Computed values

Within r²SCAN, ScCu2Zn10 (No. 69) is found to have a resistivity × MFP, worst axis of 13.6 ×10⁻¹⁶ Ω m². RbCuPuTe3 (No. 63) was studied in r2SCAN+rVV10, where its separation of the two highest valence bands in the VBM spin channel equals 0.00 eV. RbAsSe3 (No. 4) was studied in r2SCAN+rVV10, where its m_h* at 6° from [101] equals 0.97 m_0, its hole mass along the b-axis equals 1.2 m_0 and its m_h* at 22° from [10−1] equals 5.0 m_0. K4ZnU3N8 (No. 166) was studied in r2SCAN + spin-orbit coupling, where its valence-band spin splitting equals 0.00 meV, its valence-band spin-splitting coefficient α equals 0.00 eV Å, its conduction-band spin splitting equals 0.00 meV and its linear spin-splitting coefficient of the conduction band equals 0.00 eV Å.